| crystal | space group | functional | ΔEf [eV/atom] |
|---|---|---|---|
| NpAgO4 | P21/c | r2SCAN meta-GGA | -2.0 |
| Rh2Ca13 | P-1 | r2SCAN meta-GGA | -0.2 |
| HfLa3P5 | P63/mcm | r2SCAN meta-GGA | -1.5 |
| C10H12Cl2N2 | P21/c | r²SCAN+rVV10 | -0.2 |
| RuMg2La | Pnma | r2SCAN meta-GGA | -0.2 |
| Pt5IrTi2 | Pbam | r2SCAN meta-GGA | -0.9 |
| Bi2Nb | C2/m | r²SCAN+rVV10 | 0.0 |
| C7H20ClO2PSi2 | P-1 | r²SCAN+rVV10 | -0.4 |